First-principles data

Q: What does DFT-HSE06 give for Sr$_2$BaO$_3$ (1 0 0) [Immm, No. 71] (7.4 Å film)?
A: The ionization potential is 3.68 eV.